LAK on r2SCAN geometries predicts that an In atom (bonded to 6 O; 3.98 Å from the defect) at interstitial H (charge +1; as a hydroxyl; nearest metals Zn at 2.3 Å, In at 2.7 Å, In at 2.7 Å, In at 2.8 Å and Zn at 3.0 Å) in amorphous InGaZnO4 generated with a cooling rate of 3 K/ps (remark: such values missed their lab check, which had only other elements; a learned potential made the glass) has a quadrupole coupling C_Q of ¹¹⁵In of 180 MHz.